Calculated properties

At the DFT (PBEsol) level, ZnV2O6 in C2 shows an orientationally averaged refractive index in the long-wavelength limit of 2.170.
According to DFT (PBEsol), ordered Mg$_{0.6}$Zn$_{0.4}$O in R-3m has an orientationally averaged refractive index in the long-wavelength limit of 1.960 and a signed birefringence (n$_{ε}$ − n$_{ω}$) of -0.021.